{"formula": "Mn₃Pt₂", "sg": "P4/mmm", "case": "-1% uniaxial strain along [100]", "xc": "PBEsol+DMFT", "remark": "not the ground state", "theoretical band gap [eV]": 0.0}